formula	space group	case	method	remark	energy of the first plasmon for the polarisation of highest conductivity or averaged over polarisations [eV]
CaCu₆Ge₂	P4/mmm	wavelength: 555, thickness: 200	PBEsol, for the best-conducting or the mean polarisation	-	14.19
LiLa₃Se₄	Pm3̄m	-	r²SCAN+rVV10, for the best-conducting or the mean polarisation	above a zero of ε1 at 1.63 eV that is too damped to count	10.78